LiIrBeAl [F-43m], element: Be; PBEsol, harmonic; 1D u_rms (Be, 298 K, PBEsol) 0.106 Å